Relaxed structures from a DFT study of CH3CH2OH adsorbed on Mo(110) precovered with 1.7 PhEt per nm²

They can include metastable forms and reference structures, such as a clean host or a free molecule. Learned potentials proposed many of the starting structures, and made any amorphous part.

A slab (C26H36Mo100O), relaxed in rev-vdW-DF2 with the first 50 atoms held:
163
Lattice="13.6343 0 0 -4.5448 12.8545 0 0 0 25" pbc="T T F"
Mo 0 0 6
Mo 2.727 0 6
Mo 5.454 0 6
Mo 8.181 0 6
Mo 10.907 0 6
Mo -0.909 2.571 6
Mo 1.818 2.571 6
Mo 4.545 2.571 6
Mo 7.272 2.571 6
Mo 9.998 2.571 6
Mo -1.818 5.142 6
Mo 0.909 5.142 6
Mo 3.636 5.142 6
Mo 6.363 5.142 6
Mo 9.089 5.142 6
Mo -2.727 7.713 6
Mo 0 7.713 6
Mo 2.727 7.713 6
Mo 5.454 7.713 6
Mo 8.181 7.713 6
Mo -3.636 10.284 6
Mo -0.909 10.284 6
Mo 1.818 10.284 6
Mo 4.545 10.284 6
Mo 7.272 10.284 6
Mo 0.909 1.286 8.226
Mo 3.636 1.286 8.226
Mo 6.363 1.286 8.226
Mo 9.089 1.286 8.226
Mo 11.816 1.286 8.226
Mo 0 3.856 8.226
Mo 2.727 3.856 8.226
Mo 5.454 3.856 8.226
Mo 8.181 3.856 8.226
Mo 10.907 3.856 8.226
Mo -0.909 6.427 8.226
Mo 1.818 6.427 8.226
Mo 4.545 6.427 8.226
Mo 7.272 6.427 8.226
Mo 9.999 6.427 8.226
Mo -1.818 8.998 8.226
Mo 0.909 8.998 8.226
Mo 3.636 8.998 8.226
Mo 6.363 8.998 8.226
Mo 9.089 8.998 8.226
Mo -2.727 11.569 8.226
Mo 0 11.569 8.226
Mo 2.727 11.569 8.226
Mo 5.454 11.569 8.226
Mo 8.181 11.569 8.226
Mo 8.193 0.003 10.438
Mo 1.827 2.565 10.441
Mo 10.013 2.572 10.439
Mo 0.016 7.701 10.448
Mo 8.194 7.713 10.435
Mo 10.9 7.729 10.45
Mo -3.622 10.287 10.449
Mo 1.823 10.281 10.432
Mo 9.089 12.835 10.448
Mo 5.452 0.005 10.474
Mo 10.904 0.01 10.459
Mo -0.891 2.555 10.469
Mo 4.539 2.591 10.452
Mo 7.294 2.566 10.468
Mo 0.923 5.13 10.467
Mo 6.363 5.124 10.457
Mo 9.068 5.141 10.462
Mo 3.633 5.156 10.462
Mo 11.799 5.153 10.454
Mo 2.74 7.707 10.464
Mo 5.472 7.7 10.47
Mo -0.907 10.279 10.458
Mo 4.529 10.289 10.452
Mo 7.268 10.286 10.48
Mo -1.833 12.853 10.455
Mo 6.346 1.292 12.58
Mo 11.831 1.266 12.587
Mo 5.479 3.845 12.567
Mo 8.222 3.847 12.6
Mo 10.935 3.83 12.567
Mo -0.047 3.877 12.597
Mo -0.882 6.426 12.567
Mo 4.531 6.424 12.597
Mo -1.794 8.975 12.584
Mo 0.922 9.022 12.55
Mo 3.651 9.002 12.586
Mo 6.337 8.989 12.589
Mo 0.006 11.537 12.573
Mo -2.71 11.557 12.593
Mo 8.206 11.567 12.567
Mo 3.679 1.25 12.743
Mo 0.923 1.286 12.694
Mo 9.102 1.268 12.69
Mo 2.725 3.824 12.685
Mo 1.81 6.428 12.674
Mo 7.277 6.425 12.71
Mo 10.036 6.403 12.734
Mo 9.121 8.975 12.686
Mo 2.744 11.569 12.699
Mo 5.492 11.547 12.752
C 7.427 0.401 14.6
C 1.15 3.018 14.575
C 7.441 8.06 14.6
C 8.557 5.866 14.72
C 2.151 0.774 14.795
H 0.259 3.644 14.832
C 3.94 11.04 14.832
C 9.883 0.245 14.906
H 6.537 1.018 14.86
C 8.709 1.059 14.875
C 3.48 1.366 14.925
C 0.949 1.583 14.856
C 3.592 2.811 14.882
C 2.437 3.653 14.867
H 4.404 6.09 14.877
C 9.858 6.51 14.914
C 7.306 6.614 14.87
H 2.05 7.694 14.858
C 9.905 7.957 14.917
H 6.541 8.659 14.873
C 8.715 8.743 14.873
C 5.257 11.652 14.942
C 2.722 11.818 14.874
O 1.748 6.759 15.003
H 8.511 4.814 15.051
H -2.485 12.588 15.143
H 4.544 3.243 15.218
H 3.863 9.992 15.158
H 10.811 0.695 15.265
H 2.48 4.645 15.315
H -0.237 7.313 15.342
H -2.806 8.43 15.269
H 8.711 9.734 15.333
H 0.606 11.735 15.282
H 4.254 0.798 15.445
H 8.723 2.042 15.35
H 10.658 5.953 15.407
H 6.057 11.096 15.439
H 12.554 1.745 15.488
H 13.23 0.106 15.63
H 1.469 10.229 15.558
H 4.781 7.626 15.726
C 1.552 11.323 15.692
C -0.175 1.177 15.779
C 4.887 6.532 15.783
H 6.368 4.975 15.855
H 0.265 5.696 15.91
C 6.332 6.08 15.902
C 0.571 6.751 15.853
H 4.283 6.176 16.633
H 6.711 6.359 16.907
H 1.192 8.382 17.141
C 0.884 7.328 17.218
C 1.674 11.675 17.18
C 0.15 1.452 17.254
H 1.727 12.765 17.326
H 0.362 2.521 17.416
H 1.037 0.883 17.572
H 2.588 11.237 17.611
H 1.688 6.764 17.713
H 0.809 11.299 17.749
H 12.943 1.169 17.905
H -0.013 7.287 17.855

A slab (C26H36Mo100O), relaxed in rev-vdW-DF2 with the first 50 atoms held:
163
Lattice="13.6343 0 0 -4.5448 12.8545 0 0 0 25" pbc="T T F"
Mo 0 0 6
Mo 2.727 0 6
Mo 5.454 0 6
Mo 8.181 0 6
Mo 10.907 0 6
Mo -0.909 2.571 6
Mo 1.818 2.571 6
Mo 4.545 2.571 6
Mo 7.272 2.571 6
Mo 9.998 2.571 6
Mo -1.818 5.142 6
Mo 0.909 5.142 6
Mo 3.636 5.142 6
Mo 6.363 5.142 6
Mo 9.089 5.142 6
Mo -2.727 7.713 6
Mo 0 7.713 6
Mo 2.727 7.713 6
Mo 5.454 7.713 6
Mo 8.181 7.713 6
Mo -3.636 10.284 6
Mo -0.909 10.284 6
Mo 1.818 10.284 6
Mo 4.545 10.284 6
Mo 7.272 10.284 6
Mo 0.909 1.286 8.226
Mo 3.636 1.286 8.226
Mo 6.363 1.286 8.226
Mo 9.089 1.286 8.226
Mo 11.816 1.286 8.226
Mo 0 3.856 8.226
Mo 2.727 3.856 8.226
Mo 5.454 3.856 8.226
Mo 8.181 3.856 8.226
Mo 10.907 3.856 8.226
Mo -0.909 6.427 8.226
Mo 1.818 6.427 8.226
Mo 4.545 6.427 8.226
Mo 7.272 6.427 8.226
Mo 9.999 6.427 8.226
Mo -1.818 8.998 8.226
Mo 0.909 8.998 8.226
Mo 3.636 8.998 8.226
Mo 6.363 8.998 8.226
Mo 9.089 8.998 8.226
Mo -2.727 11.569 8.226
Mo 0 11.569 8.226
Mo 2.727 11.569 8.226
Mo 5.454 11.569 8.226
Mo 8.181 11.569 8.226
Mo 8.192 0.002 10.438
Mo 1.825 2.564 10.443
Mo 10.012 2.572 10.438
Mo 6.364 5.122 10.449
Mo 8.187 7.706 10.435
Mo -3.622 10.286 10.449
Mo 1.823 10.279 10.434
Mo 4.527 10.291 10.45
Mo 9.088 12.838 10.447
Mo 5.451 0.005 10.473
Mo 10.905 0.011 10.461
Mo -0.892 2.557 10.471
Mo 4.536 2.592 10.451
Mo 7.291 2.567 10.467
Mo 0.922 5.128 10.466
Mo 9.075 5.14 10.463
Mo 3.635 5.157 10.463
Mo 11.799 5.152 10.455
Mo 0.017 7.7 10.451
Mo 2.739 7.708 10.463
Mo 5.466 7.702 10.464
Mo 10.9 7.729 10.456
Mo -0.905 10.276 10.458
Mo 7.27 10.286 10.479
Mo -1.834 12.851 10.456
Mo 6.341 1.293 12.575
Mo 11.829 1.272 12.59
Mo 8.212 3.846 12.589
Mo 10.922 3.835 12.573
Mo -0.043 3.886 12.602
Mo 5.469 3.853 12.576
Mo -0.878 6.419 12.566
Mo 4.55 6.435 12.578
Mo -1.788 8.973 12.59
Mo 0.923 9.017 12.555
Mo 3.659 8.999 12.595
Mo 6.34 9.011 12.584
Mo 0.005 11.536 12.575
Mo -2.707 11.555 12.584
Mo 8.202 11.575 12.569
Mo 3.673 1.245 12.742
Mo 0.92 1.289 12.693
Mo 9.1 1.266 12.688
Mo 2.726 3.829 12.687
Mo 1.823 6.436 12.678
Mo 7.292 6.418 12.679
Mo 10.036 6.399 12.745
Mo 9.11 8.971 12.69
Mo 2.74 11.568 12.697
Mo 5.488 11.549 12.758
C 7.404 0.395 14.597
C 1.174 3.057 14.582
C 7.529 8.232 14.58
C 2.141 0.798 14.807
H 0.297 3.7 14.842
H 6.642 8.862 14.833
C 3.921 11.04 14.829
C 9.859 0.249 14.916
H 6.511 1.011 14.852
C 8.683 1.058 14.873
C 3.48 1.369 14.925
C 0.952 1.625 14.858
C 3.614 2.812 14.876
C 2.471 3.669 14.87
C 8.497 5.973 14.887
C 9.831 6.543 14.938
C 7.335 6.807 14.866
H 2.373 7.587 14.888
C 9.966 7.989 14.853
C 8.825 8.871 14.865
C 5.237 11.656 14.947
C 2.702 11.813 14.872
O 1.869 6.741 15.004
H 4.573 3.234 15.203
H 8.386 4.937 15.229
H -2.711 8.41 15.191
H 3.852 9.99 15.154
H 8.181 10.892 15.217
H -2.508 12.617 15.162
H 10.783 0.703 15.281
H 8.692 2.046 15.338
H 2.536 4.669 15.298
H 6.406 6.464 15.327
H 0.583 11.714 15.266
H 4.247 0.791 15.444
H 10.632 5.965 15.402
H 12.559 1.837 15.488
H 0.088 7.736 15.462
H 6.026 11.105 15.463
H 13.191 0.183 15.628
H 1.457 10.217 15.56
H 9.885 10.584 15.581
C 8.873 10.149 15.67
C 1.53 11.313 15.685
C -0.185 1.245 15.779
H 0.177 6.003 15.861
C 0.738 6.949 15.892
C 8.511 9.947 17.148
C 1.637 11.677 17.172
C 0.145 1.501 17.256
C 1.208 7.293 17.291
H 1.775 8.237 17.297
H 7.494 9.54 17.255
H 1.676 12.768 17.31
H 0.39 2.561 17.426
H 1.012 0.902 17.573
H 9.206 9.238 17.625
H 2.553 11.253 17.612
H 1.848 6.498 17.7
H 8.557 10.898 17.7
H 0.774 11.293 17.737
H 12.928 1.24 17.903
H 0.34 7.419 17.956

A slab (C26H36Mo100O), relaxed in rev-vdW-DF2 with the first 50 atoms held:
163
Lattice="13.6343 0 0 -4.5448 12.8545 0 0 0 25" pbc="T T F"
Mo 0 0 6
Mo 2.727 0 6
Mo 5.454 0 6
Mo 8.181 0 6
Mo 10.907 0 6
Mo -0.909 2.571 6
Mo 1.818 2.571 6
Mo 4.545 2.571 6
Mo 7.272 2.571 6
Mo 9.998 2.571 6
Mo -1.818 5.142 6
Mo 0.909 5.142 6
Mo 3.636 5.142 6
Mo 6.363 5.142 6
Mo 9.089 5.142 6
Mo -2.727 7.713 6
Mo 0 7.713 6
Mo 2.727 7.713 6
Mo 5.454 7.713 6
Mo 8.181 7.713 6
Mo -3.636 10.284 6
Mo -0.909 10.284 6
Mo 1.818 10.284 6
Mo 4.545 10.284 6
Mo 7.272 10.284 6
Mo 0.909 1.286 8.226
Mo 3.636 1.286 8.226
Mo 6.363 1.286 8.226
Mo 9.089 1.286 8.226
Mo 11.816 1.286 8.226
Mo 0 3.856 8.226
Mo 2.727 3.856 8.226
Mo 5.454 3.856 8.226
Mo 8.181 3.856 8.226
Mo 10.907 3.856 8.226
Mo -0.909 6.427 8.226
Mo 1.818 6.427 8.226
Mo 4.545 6.427 8.226
Mo 7.272 6.427 8.226
Mo 9.999 6.427 8.226
Mo -1.818 8.998 8.226
Mo 0.909 8.998 8.226
Mo 3.636 8.998 8.226
Mo 6.363 8.998 8.226
Mo 9.089 8.998 8.226
Mo -2.727 11.569 8.226
Mo 0 11.569 8.226
Mo 2.727 11.569 8.226
Mo 5.454 11.569 8.226
Mo 8.181 11.569 8.226
Mo 2.733 0.003 10.448
Mo 8.166 0.007 10.449
Mo 7.279 2.57 10.433
Mo 12.72 2.561 10.43
Mo 0.912 5.14 10.442
Mo 9.105 5.145 10.444
Mo 3.621 5.154 10.44
Mo 2.73 7.716 10.447
Mo -3.633 10.286 10.445
Mo 0.912 12.842 10.444
Mo 10.905 0.003 10.46
Mo 1.797 2.574 10.467
Mo 4.536 2.57 10.475
Mo 9.992 2.579 10.459
Mo -1.808 5.131 10.463
Mo 6.378 5.138 10.454
Mo 0.005 7.709 10.463
Mo 5.447 7.713 10.474
Mo 8.172 7.718 10.465
Mo 10.886 7.723 10.459
Mo -0.907 10.292 10.46
Mo 1.839 10.265 10.461
Mo 4.552 10.277 10.45
Mo 7.295 10.273 10.463
Mo -4.525 12.848 10.466
Mo 5.479 11.582 12.538
Mo 0.914 1.311 12.567
Mo 3.645 1.265 12.564
Mo 11.831 1.288 12.557
Mo 10.906 3.82 12.584
Mo 5.419 3.865 12.585
Mo -0.971 6.44 12.578
Mo 4.545 6.378 12.56
Mo 7.252 6.415 12.587
Mo 9.986 6.38 12.572
Mo -1.787 8.99 12.642
Mo 0.938 8.998 12.587
Mo 3.636 9.034 12.645
Mo 6.333 8.958 12.606
Mo 0.056 11.565 12.551
Mo 2.769 11.559 12.585
Mo 6.386 1.282 12.682
Mo 8.182 3.835 12.674
Mo -0.011 3.866 12.684
Mo 1.82 6.397 12.689
Mo -2.702 11.604 12.704
Mo 8.181 11.56 12.667
Mo 9.11 1.27 12.764
Mo 2.753 3.835 12.755
Mo 9.102 8.993 12.758
C 6.477 2.969 14.583
C 0.124 5.533 14.581
O 5.004 8.961 14.666
C 7.557 0.773 14.844
C 1.166 3.309 14.847
H 5.576 3.581 14.832
H -0.779 6.142 14.83
C -2.89 9.085 14.75
C -2.112 10.318 14.789
C 8.64 10.377 14.767
C 9.419 11.613 14.784
C 6.33 1.533 14.86
C 8.934 2.854 14.911
C 7.747 3.649 14.858
C 2.485 3.921 14.939
C -0.023 4.111 14.874
C 2.57 5.372 14.869
C 1.401 6.219 14.855
H 5.166 8.026 14.948
C -2.784 11.578 14.933
C 8.865 1.405 14.954
C 9.302 9.085 14.956
H 9.492 6.257 15.134
H -2.369 8.178 15.076
H -1.075 10.262 15.128
H 8.915 12.523 15.126
H 4.199 1.413 15.17
H 1.086 2.264 15.174
H 3.504 5.815 15.238
H 7.629 10.442 15.173
H 2.948 12.58 15.17
H 9.858 3.321 15.269
H -0.941 3.721 15.317
H 7.732 4.638 15.318
H 0.608 8.16 15.315
H 5.307 10.877 15.286
H 9.679 0.856 15.433
H -2.265 12.419 15.395
H 3.272 3.382 15.471
H 0.542 12.775 15.518
C 5.134 1.02 15.63
H 7.63 7.931 15.633
H 2.341 7.984 15.596
C 1.378 7.463 15.71
C 5.095 9.915 15.786
C 8.676 8.116 15.946
H 2.964 10.216 15.949
C 9.392 6.78 16.109
H 5.965 9.626 16.395
H 10.4 6.897 16.534
C 3.825 9.986 16.599
H 8.826 6.115 16.778
H 8.63 8.612 16.938
C 5.171 1.403 17.116
H 3.625 9.045 17.132
H 5.188 2.497 17.242
C 1.097 7.168 17.19
H 0.123 6.672 17.315
H 3.924 10.788 17.347
H 4.289 1.013 17.648
H 6.073 0.997 17.598
H 1.867 6.502 17.612
H 1.082 8.096 17.784

A slab (C26H36Mo100O), relaxed in rev-vdW-DF2 with the first 50 atoms held:
163
Lattice="13.6343 0 0 -4.5448 12.8545 0 0 0 25" pbc="T T F"
Mo 0 0 6
Mo 2.727 0 6
Mo 5.454 0 6
Mo 8.181 0 6
Mo 10.907 0 6
Mo -0.909 2.571 6
Mo 1.818 2.571 6
Mo 4.545 2.571 6
Mo 7.272 2.571 6
Mo 9.998 2.571 6
Mo -1.818 5.142 6
Mo 0.909 5.142 6
Mo 3.636 5.142 6
Mo 6.363 5.142 6
Mo 9.089 5.142 6
Mo -2.727 7.713 6
Mo 0 7.713 6
Mo 2.727 7.713 6
Mo 5.454 7.713 6
Mo 8.181 7.713 6
Mo -3.636 10.284 6
Mo -0.909 10.284 6
Mo 1.818 10.284 6
Mo 4.545 10.284 6
Mo 7.272 10.284 6
Mo 0.909 1.286 8.226
Mo 3.636 1.286 8.226
Mo 6.363 1.286 8.226
Mo 9.089 1.286 8.226
Mo 11.816 1.286 8.226
Mo 0 3.856 8.226
Mo 2.727 3.856 8.226
Mo 5.454 3.856 8.226
Mo 8.181 3.856 8.226
Mo 10.907 3.856 8.226
Mo -0.909 6.427 8.226
Mo 1.818 6.427 8.226
Mo 4.545 6.427 8.226
Mo 7.272 6.427 8.226
Mo 9.999 6.427 8.226
Mo -1.818 8.998 8.226
Mo 0.909 8.998 8.226
Mo 3.636 8.998 8.226
Mo 6.363 8.998 8.226
Mo 9.089 8.998 8.226
Mo -2.727 11.569 8.226
Mo 0 11.569 8.226
Mo 2.727 11.569 8.226
Mo 5.454 11.569 8.226
Mo 8.181 11.569 8.226
Mo 8.172 0.008 10.441
Mo 10.881 0.006 10.446
Mo 4.545 2.569 10.437
Mo 10.001 2.566 10.433
Mo 12.712 2.593 10.444
Mo -1.809 5.138 10.432
Mo 6.354 5.135 10.435
Mo 2.716 7.716 10.45
Mo 8.176 7.713 10.438
Mo -3.627 10.297 10.441
Mo 1.83 10.289 10.44
Mo -1.819 12.847 10.443
Mo 5.445 0.006 10.465
Mo 13.608 0.014 10.48
Mo 1.826 2.553 10.462
Mo 7.27 2.576 10.476
Mo 0.919 5.127 10.462
Mo 3.637 5.148 10.483
Mo 9.082 5.143 10.47
Mo 0.011 7.691 10.454
Mo 5.459 7.699 10.466
Mo 10.898 7.721 10.46
Mo -0.902 10.277 10.461
Mo 4.567 10.278 10.472
Mo 7.293 10.28 10.459
Mo 0.896 1.241 12.549
Mo 6.364 1.267 12.647
Mo -0.013 3.819 12.587
Mo 2.687 3.846 12.638
Mo 8.188 3.89 12.559
Mo -0.917 6.44 12.563
Mo 10.059 6.441 12.577
Mo 4.522 6.489 12.556
Mo -1.782 9.001 12.584
Mo 0.927 9.019 12.591
Mo 3.603 9.029 12.59
Mo -2.714 11.548 12.574
Mo 0.021 11.521 12.568
Mo 8.178 11.549 12.571
Mo 2.711 11.563 12.59
Mo 5.449 11.58 12.573
Mo 3.633 1.257 12.719
Mo 9.118 1.292 12.698
Mo 11.841 1.274 12.743
Mo 5.448 3.869 12.7
Mo 10.895 3.858 12.68
Mo 1.806 6.423 12.693
Mo 7.274 6.45 12.67
Mo 6.334 9.013 12.749
Mo 9.095 8.992 12.7
C 8.95 7.325 14.596
C 11.874 2.902 14.721
C 9.41 3.107 14.656
C 10.457 0.864 14.842
C 5.135 1.278 14.753
C 5.922 2.508 14.772
C 3.052 2.599 14.761
C 3.831 3.834 14.773
C 7.885 9.528 14.833
C 3.696 1.308 14.927
C 11.803 1.437 14.9
C 9.264 1.668 14.877
H 8.54 3.73 14.938
C 10.705 3.742 14.861
C 5.265 3.783 14.915
C 7.669 6.654 14.855
H 9.85 6.724 14.862
C 6.488 7.464 14.888
H 2.043 7.618 14.932
C 9.105 8.758 14.882
C 6.569 8.911 14.935
H -0.799 3.35 15.036
O 1.831 6.65 14.998
H 5.625 0.366 15.113
H 2.018 2.661 15.116
H 3.338 4.747 15.122
H 6.929 2.444 15.176
H 5.553 7.012 15.239
H 7.951 10.572 15.166
H 5.822 12.685 15.201
H -0.237 6.8 15.282
H -2.422 8.789 15.312
H 8.398 1.268 15.407
H 5.778 4.593 15.434
H 10.781 4.704 15.369
H 7.668 5.689 15.366
H 5.759 9.467 15.412
H 2 0.099 15.456
H 0.191 1.195 15.539
H -3.243 10.338 15.549
H -0.993 12.125 15.558
H 8.329 12.572 15.629
C 10.278 9.249 15.699
C 3.049 0.232 15.772
C 12.828 0.805 15.815
C 0.66 6.458 15.839
H 0.585 5.369 15.975
H 0.869 8.286 16.976
C 0.805 7.2 17.15
C 10.132 8.935 17.195
C 3.112 0.539 17.274
C 12.554 1.075 17.3
H 10.046 7.85 17.363
H 2.58 1.474 17.509
H 12.537 2.157 17.506
H 4.155 0.651 17.61
H 11.578 0.664 17.601
H 9.23 9.41 17.609
H 1.702 6.876 17.697
H -0.076 7.013 17.783
H -2.631 9.301 17.76
H 13.329 0.618 17.935
H -1.894 12.583 17.859

A slab (C24H30Mo100), relaxed in rev-vdW-DF2 with the first 50 atoms held:
154
Lattice="13.6343 0 0 -4.5448 12.8545 0 0 0 25" pbc="T T F"
Mo 0 0 6
Mo 2.727 0 6
Mo 5.454 0 6
Mo 8.181 0 6
Mo 10.907 0 6
Mo -0.909 2.571 6
Mo 1.818 2.571 6
Mo 4.545 2.571 6
Mo 7.272 2.571 6
Mo 9.998 2.571 6
Mo -1.818 5.142 6
Mo 0.909 5.142 6
Mo 3.636 5.142 6
Mo 6.363 5.142 6
Mo 9.089 5.142 6
Mo -2.727 7.713 6
Mo 0 7.713 6
Mo 2.727 7.713 6
Mo 5.454 7.713 6
Mo 8.181 7.713 6
Mo -3.636 10.284 6
Mo -0.909 10.284 6
Mo 1.818 10.284 6
Mo 4.545 10.284 6
Mo 7.272 10.284 6
Mo 0.909 1.286 8.226
Mo 3.636 1.286 8.226
Mo 6.363 1.286 8.226
Mo 9.089 1.286 8.226
Mo 11.816 1.286 8.226
Mo 0 3.856 8.226
Mo 2.727 3.856 8.226
Mo 5.454 3.856 8.226
Mo 8.181 3.856 8.226
Mo 10.907 3.856 8.226
Mo -0.909 6.427 8.226
Mo 1.818 6.427 8.226
Mo 4.545 6.427 8.226
Mo 7.272 6.427 8.226
Mo 9.999 6.427 8.226
Mo -1.818 8.998 8.226
Mo 0.909 8.998 8.226
Mo 3.636 8.998 8.226
Mo 6.363 8.998 8.226
Mo 9.089 8.998 8.226
Mo -2.727 11.569 8.226
Mo 0 11.569 8.226
Mo 2.727 11.569 8.226
Mo 5.454 11.569 8.226
Mo 8.181 11.569 8.226
Mo 8.191 0.002 10.438
Mo 1.824 2.566 10.444
Mo 10.013 2.571 10.438
Mo 6.365 5.122 10.45
Mo 8.185 7.705 10.435
Mo -3.62 10.286 10.448
Mo 1.822 10.278 10.433
Mo 9.087 12.84 10.447
Mo 5.45 0.003 10.475
Mo 10.905 0.011 10.462
Mo -0.894 2.556 10.472
Mo 4.536 2.589 10.452
Mo 7.291 2.566 10.469
Mo 0.917 5.131 10.461
Mo 9.076 5.14 10.462
Mo 3.648 5.15 10.45
Mo 11.797 5.152 10.455
Mo -2.732 7.726 10.462
Mo 0.007 7.707 10.45
Mo 2.736 7.711 10.459
Mo 5.465 7.701 10.462
Mo -0.901 10.276 10.464
Mo 4.526 10.291 10.453
Mo 7.269 10.286 10.479
Mo -1.833 12.852 10.458
Mo 6.336 1.296 12.575
Mo 11.833 1.275 12.588
Mo 8.21 3.844 12.586
Mo 10.922 3.836 12.574
Mo -0.039 3.903 12.605
Mo 5.469 3.852 12.581
Mo -0.863 6.42 12.595
Mo 1.821 6.438 12.59
Mo 4.538 6.426 12.581
Mo -1.791 8.969 12.594
Mo 0.92 8.989 12.582
Mo 3.647 8.98 12.592
Mo 6.337 9.01 12.582
Mo 0.007 11.532 12.576
Mo -2.708 11.557 12.579
Mo 8.202 11.575 12.57
Mo 0.925 1.296 12.696
Mo 3.669 1.255 12.748
Mo 9.098 1.261 12.691
Mo 2.728 3.845 12.684
Mo 7.29 6.419 12.681
Mo 10.037 6.396 12.741
Mo 9.109 8.973 12.684
Mo 2.741 11.562 12.688
Mo 5.489 11.549 12.757
C 7.401 0.391 14.589
C 1.162 3.091 14.583
C 7.535 8.238 14.578
C 2.152 0.845 14.832
H 6.512 1.015 14.839
H 0.282 3.73 14.842
C 9.974 8.003 14.848
H 6.648 8.865 14.834
C 3.894 11.026 14.838
C 9.851 0.225 14.923
C 8.683 1.045 14.873
C 3.483 1.431 14.932
C 0.955 1.658 14.863
C 3.604 2.877 14.877
C 2.449 3.718 14.874
C 8.511 5.983 14.889
C 9.842 6.557 14.934
C 7.346 6.812 14.866
C 8.829 8.88 14.861
C 5.214 11.633 14.948
C 2.685 11.812 14.867
H 4.559 3.308 15.205
H 8.404 4.948 15.233
H -2.704 8.425 15.186
H 3.812 9.979 15.166
H 8.181 10.904 15.196
H 0.553 11.722 15.188
H -2.485 12.665 15.193
H 10.778 0.668 15.29
H 8.696 2.03 15.344
H 2.491 4.716 15.315
H 6.421 6.468 15.335
H 4.261 0.863 15.448
H 10.648 5.984 15.399
H 12.55 1.843 15.464
H 1.417 10.226 15.548
H 6.001 11.075 15.459
H 13.203 0.198 15.616
H -3.749 10.601 15.564
C 1.485 11.323 15.646
C 8.874 10.165 15.655
C -0.19 1.264 15.769
C 8.511 9.974 17.134
C 1.538 11.723 17.127
H 7.494 9.565 17.242
H 1.577 12.818 17.243
C 0.115 1.528 17.25
H 0.341 2.591 17.423
H 0.986 0.941 17.581
H 9.207 9.273 17.617
H 2.434 11.305 17.611
H 8.553 10.931 17.677
H 0.653 11.354 17.666
H 12.892 1.254 17.885
